WC (tungsten monocarbide) in P-6m2, No. 187, vacancy-mediated migration of Zn, substitutional on the W site, paired with V_W / DFT (r2SCAN) / Bader atomic charge of zinc in the transition-state configuration 0.86 e / μ(Zn) at the transition state 0 Bohr magnetons / transition-state relaxation volume 0.9 Å3 / shortest Zn–C separation in the transition-state geometry 2.27 Å / shortest Zn–W separation in the transition-state geometry 2.81 Å
monoclinic hafnium(IV) oxide, defect pair of Hf-site Sn and Hf-site Nb, charge 0, spin 1/2, about C1 symmetry, nucleus: O with 1 Nb at 1.98 Å, 1 Hf at 2.09 Å and 1 Sn at 2.12 Å, 1.98 Å from the atom with the most spin / PBEsol on HSE06 geometries (remark: the sign means little, as η is near 1) / quadrupolar coupling constant χ of oxygen-17 -1.31 MHz
the reaction Ru(C6H6)(chd)* + O* → Ru(C6H6)* + cyclo[CH(O)CH2CH2CHCHCH]* on Ru(10-15) precovered with 5.9 O per nm², 1.69 nm² cell, chd: 1,3-cyclohexadiene / rev-vdW-DF2 (remark: this method missed its lab check on clean surfaces' barriers; the layer rearranges into a higher form than its reference, and a lower one may exist; an adsorbate's ring lies on the surface, and has nearly left its metal; the barrier may be far too high, as the path may not begin at the reactant's lowest pose; the search may have missed a lower arrangement of the layer; the barrier may be too low, as DFT didn't follow the whole path; a lower path may have been missed; DFT didn't follow the whole path) / activation barrier with respect to the separately adsorbed reactants 1.92 eV
α-quartz SiO2(10-10) with 7.6 vicinal silanols per nm², after replacing 0.8 OH per nm² by Cl, reaction OH(surface) + 1/2 Cl2(g) → Cl(surface) + 1/2 O2(g) + 1/2 H2(g), cell area 1.31 nm² / RPBE//r²SCAN+rVV10 (remark: not checked against measurements) / avg. reaction energy, zero to current coverage 2.00 eV
diffusion of the pair of substitutional Ni and a vacancy on Al sites along the Σ3 (111)[1-10] symmetric tilt grain boundary in CsCl-type IrAl / DFT (r2SCAN) (remark: not checked against measurements) / segregation energy referenced to the identical defect in bulk IrAl (negative values favor segregation) 2.53 eV
Rh (elemental rhodium) in Fm-3m, No. 225, decohesion at a (111) layer of tungsten atoms substituting for rhodium, W areal density 4.0 nm⁻², i.e. 1 per 4 in-plane primitive cells, uncharged cell, interlayer spacing 2.19 Å at the cut / PBEsol on rescaled r²SCAN geometries (remark: not checked against measurements; may be of another magnetic state) / relaxed work of separation W_sep (both surfaces combined) 5.25 J/m2
the reaction Si2H6* → SiH3SiH2* + H* on Mo(321) precovered with 5.4 Si per nm², 1.11 nm² cell / harmonic transition-state theory on rev-vdW-DF2 (remark: this method missed its lab check on clean surfaces' barriers) / log10 of the reactive uptake coefficient per gas-surface collision at T = 300 °C 0.0
Zn diffusion along the Σ17 (410)[001] symmetric tilt grain boundary in fcc Cu / DFT (r2SCAN) (remark: this method missed its lab check; may depend on the cell's width) / Zn interstitial(cy) migration barrier along [1-40] 1.21 eV
AlN(000-1) under H coverage, reaction Zn(C2H5)2(g) + H* → ZnC2H5* + C2H6(g) (exchange with a surface group; the molecule's C atom bonds to the surface group's H atom, and the rest of the molecule stays on the surface) at a surface N atom, 0.75 ML H (per top-layer atom), cell area 1.00 nm² / r²SCAN+rVV10 / TS bond length of the new C-H bond 1.38 Å / TS bond length of the scissile Zn-C bond 2.29 Å / TS bond length of the scissile N-H bond 1.40 Å / lower bound on the magnitude of the unstable-mode frequency at the transition state 1285 cm⁻¹
carbon dangling bond (three silicon neighbors) with added chlorine near the interface between Al2O3 and the (0001) face of 4H-SiC, at a depth of 1.1 Å in 4H-SiC, measured from interface 2 between its C face (000-1) and Al2O3 / hybrid DFT (HSE06) (remark: one site in one model; the site was built around H, so may be tight; a lower structure may be missing; the passivant doesn't stay bonded at the defect; the defect moves or rebonds away from this site; its depth differs with its charge; not checked against measurements) / energy of the passivation reaction with atoms taken from or returned to Cl2 molecules, for a Fermi level in the middle of the 4H-SiC band gap (negative when exothermic) 0.23 eV / reaction energy for defect + HCl → passivated defect + 1/2 H2 (negative if exothermic), Fermi level at midgap of 4H-SiC 1.21 eV
bare MnO(100) surface, reaction Mn* + AlCl3(g) → [1 Al in Mn's place, with 1 Cl adsorbed]* + MnCl2(g) at a top Mn atom (originally bonded to 5 O), cell area 1.35 nm² / HSE06-D3(BJ)//r²SCAN+rVV10 (remark: not checked against measurements) / reaction energy of the conversion -1.24 eV
InAlP2 in P-4m2, Ru on In's site / hybrid DFT (HSE06) (remark: less sure for a partly filled d or f shell) / ε(1+/0) − Ev 0.81 eV / Ec − ε(1+/0) 1.45 eV / ε(0/1−) − Ev 1.43 eV / Ec − ε(0/1−) 0.84 eV
GaAs (gallium monoarsenide), defect pair of an As vacancy and As-site N, overall spin moment 0 μB when the defect charge is +3, 1 μB when it is +2 / DFT (r2SCAN) (remark: one charge is never the lowest (negative U); one charge would lose its carrier to a band) / offset ΔQ of the potential energy curve minima for charge states +3 and +2 4.97 amu^½ Å / largest shift in atomic position between the relaxed +3 and +2 charge states 0.35 Å
overlayer of CH3 on Al-terminated Ni2Al3(10-11), A = 1.21 nm² / optB88-vdW//rev-vdW-DF2 (remark: not checked against measurements; the surface itself rearranges; may be far too high, as forms that rebuild the surface were set aside) / average E_ads at 11.6 adsorbates/nm², negative for exothermic adsorption -1.77 eV
amorphous indium-zinc oxide (5:1 In:Zn), O atom (neighbours In at 2.09 Å (which has 6 O), In at 2.09 Å (6 O), In at 2.13 Å (6 O)), quenched, defect-free, sample ID 1, 1 eV broadening applied, energy calibrant: measured ZnO peak / r²SCAN with a full core hole (remark: not checked against measurements; a learned potential made the glass) / O K-edge XAS peak cross-section (1st of 2 peaks) 0.91 Mb / σ_abs at O K-edge peak 2 of 2 0.87 Mb
initially bare β-Si3N4(10-10) surface at an adsorbed H coverage of 9.1 nm⁻², reaction H(g) → H(surface), cell area 1.32 nm² / RPBE//r²SCAN+rVV10 (remark: not checked against measurements; a rebuilt layer, which a real surface needn't reach) / avg. reaction energy, zero to current coverage -3.68 eV
O_i near the o-Hf0.5Zr0.5O2(100)/a-SiO2 interface, 0.1 Å into the orthorhombic Hf0.5Zr0.5O2 from interface 1, bonded to 2 Hf + 1 Zr at charge +1, bonded to 1 Hf + 1 Si + 1 Zr at charge -2 / HISS (remark: one site in one model; the defect moves or rebonds away from this site; the same calculation in HSE06 missed its lab check) / spacing of the (q/q−1) and (q+1/q) charge transition levels, U_eff = ε(q/q−1) − ε(q+1/q), at q = 0 0.97 eV / spacing of the (q/q−1) and (q+1/q) charge transition levels, U_eff = ε(q/q−1) − ε(q+1/q), at q = -1 -1.16 eV
LiF(100), ligand transfer F* + ZrCl4 → Cl* + ZrFCl3, which hands Cl to a top Li atom (originally bonded to 5 F), 1.18 nm² cell / ωB97M-V//r²SCAN+rVV10 (remark: r2SCAN+rVV10 missed its lab check on barriers; a more strongly bound state lies off this path; no saddle was found) / overall energy barrier, desorption included (largest energy rise from any state to any later state) 1.04 eV
HfN (hafnium(III) nitride) in Fm-3m, No. 225, bound P–vacancy pair, with the vacancy on the N site,, P coordinated by 6 Hf, vacancy formation energy included, P from PH3 releasing H2, removed N referenced to elemental N / r²SCAN+rVV10 on rescaled r²SCAN geometries (remark: not checked against measurements) / solution energy without ZPE correction 3.72 eV / impurity solution energy after r2SCAN zero-point correction 3.57 eV
solid Tb(bipy)(hfac)3, molecular crystal, space group P-1, 4 formula units per primitive cell, an ordered model of a disordered crystal / rev-vdW-DF2 / volumetric mass density 2.080 g/cm³
(10-10) surface of fluorinated wurtzite-type ZnO, 11.9 F atoms/nm², ligand transfer F* + AlCl(CH3)2 → Cl* + AlF(CH3)2, which hands Cl to a top Zn atom (originally bonded to 4 F and 1 O; already with 1 Cl in place of as many F), cell area 1.34 nm² / HSE06-D3(BJ)//r²SCAN+rVV10 (remark: not checked against measurements; the surface is metastable, as it has a lower form) / lowest bound-state energy found, referenced to the separated reactants -2.46 eV / reaction energy from the most strongly bound state found to the separated products 1.76 eV
W substituting for Al at the Σ3 (112)[1-10] symmetric tilt grain boundary in L12 Al3Sc, substituting for Al 0.4 Å from the boundary plane, one solute atom per 1.64 nm² / DFT (r2SCAN) (remark: not checked against measurements; the solute relaxes over 1 Å off that site) / energy change on moving the solute from a substitutional site in bulk Al3Sc to the segregation site -0.69 eV
amorphous gallium-zinc oxide (5:1 Ga:Zn), Ga atom (with a share of the trapped electrons; neighbours O at 1.86, 1.90 and 1.95 Å; nearest metal Ga at 2.46 Å; 1.48 Å from the defect) at an O vacancy with one H 2.1 Å away (charge -1; as H on metal; the missing O was bonded to 3 Ga; the metals nearest to the vacant site are Ga at 1.5 Å, Ga at 1.7 Å, Ga at 2.5 Å, Ga at 3.5 Å and Zn at 3.5 Å) / r²SCAN ΔSCF (remark: not checked against measurements; a learned potential made the glass; metals trap two of the electrons; without the cell's charged background, about 0.2 eV higher per unit of positive charge) / Ga 2p XPS binding energy shift vs. the mean over Ga atoms in the defect-free film -0.60 eV
sapphire (aluminum(III) oxide), defect pair of Al-site Si and Al-site La, charge 0, spin 1/2, about C1 symmetry, nucleus: La with 9 O at 2.09 to 2.97 Å, part of the defect, 2.94 Å from the atom with the most spin / hybrid DFT (HSE06) (remark: this charge is never the stable one) / spin density integrated over the atom's Voronoi cell 0.029 electrons / PAW-sphere s spin population of the atom 0.001 electrons / atomic p spin population ρp (PAW sphere) 0.001 electrons / d contribution to the site's PAW-sphere spin magnetisation 0.007 electrons / f component of the site's PAW-sphere spin magnetisation 0.013 electrons
4H-carborundum, defect pair of C-site O and Si-site Mg, 4H polytype, charge +1, spin 1/2, on the hexagonal site of C and the quasi-cubic site of Si, about C1 symmetry, nucleus: Si with 4 C at 1.86 to 1.90 Å, 1.86 Å from the atom with the most spin / r²SCAN on HSE06 geometries (remark: the isotropic part lacks core polarization) / A_iso(²⁹Si) 23.7 MHz / silicon-29 dipolar hyperfine coupling constant (A∥ − A_iso)/2 -0.76 MHz
polar orthorhombic (Pca21) Hf0.5Zr0.5O2 with La on 3.12% of the cation sites, Gd on 3.12% of the cation sites and compensating vacancies on 1.56% of the O sites, stress-free, one quasi-random Hf15Zr15LaGdO63 cell, uniform polarization reversal with the polar and spacer layers swapping roles / r²SCAN+rVV10 (remark: not checked against measurements) / ferroelectric switching energy barrier 53.0 meV per formula unit / ΔE between final and initial polarization states, E_final − E_initial, with dopants kept on their original sites 17.2 meV per formula unit / half of the polarisation reversal 2P_s along the c-axis 48.0 μC cm⁻²
ZrSiO4 in the amorphous state, reaction Zr-O + NH3 → Zr-NH2 + H-O of one molecule with one Zr-O bond, after reaction at a representative 2.19 Å Zr–O bond, attacked Zr with 7 O neighbours, leaving O with 1 Si and 2 Zr at 102°, 105° to the bond / r²SCAN+rVV10 (remark: a learned potential made the glass; other bonds change too) / interatomic distance from the attacked Zr center to the leaving-group O 3.72 Å / distance from the molecule-derived N to the attacked Zr site 2.17 Å / distance between the N of the molecule and the transferred H 2.80 Å / O···H distance (leaving atom to transferred atom) 0.98 Å
gaseous Sn(OH), name: hydroxotin / binary-encounter-Bethe (BEB) theory on G0W0 levels//ωB97X-D3(BJ) (remark: not checked against measurements) / electron energy E_max at peak ionization cross section 60 eV
gaseous WCl5(OtBu), name: (tert-butoxo)pentachlorotungsten / G0W0@ωB97X-D3(BJ)//ωB97X-D3(BJ) (remark: not checked against measurements) / IE of occupied level 19, numbered from the top with degenerate levels merged 24.6 eV / IE of occupied level 20, numbered from the top with degenerate levels merged 25.6 eV / IE of occupied level 21, numbered from the top with degenerate levels merged 25.7 eV / IE of occupied level 22, numbered from the top with degenerate levels merged 32.0 eV
a bilayer of ZrSSe (S-Zr-Se from the bottom) sliding from AbC AbC to AbC BcA stacking, sites lettered from the bottom, anions in capitals / DFT (LDA) (remark: not checked against measurements) / lattice parameter fixed to that of the isolated monolayer 3.657 Å / shift in the vacuum electrostatic potential step, Δ(V_above − V_below) -79.9 mV / out-of-plane 2D switchable polarisation (magnitude of ΔPz/2) 0.354 pC/m / sliding energy barrier from AbC AbC stacking 45.41 meV per unit cell / area-normalised sliding barrier from the AbC AbC stacking 3.920 meV/Å² / interlayer sliding barrier out of the AbC BcA stacking 0.69 meV per unit cell
monoclinic gallium sesquioxide, Zn interstitial defect, in the q = +2 charge state / PBEsol (partly with r²SCAN force constants) + T-matrix (remark: not checked against measurements; the defect's scattering is probably a little low; a charged defect's resonance can depend on the cell's size) / frequency of the lowest phonon-scattering resonance, sharp or broad, determined from scattering phase shifts 2.4 THz
aqueous conversion of [Fe(C4H5O6)(H2O)4]⁺ (octahedral, quintet, ligand bound by 1 alcohol OH and 1 carboxyl O, protonated at alcohol O, carboxyl O and coordinated alcohol O) to [Fe(C4H5O6)(H2O)3]⁺ (octahedral, quintet, ligand bound by 1 alcohol OH and 2 carboxyl O, protonated at alcohol O, carboxyl O and coordinated alcohol O), balanced by liquid water; ligand, in any protonation state: L-tartrate / ωB97M-V/SMD//B3LYP-D4 with no outer waters (remark: not checked against measurements) / standard free energy change ΔG° at 25 °C 8.8 kJ mol⁻¹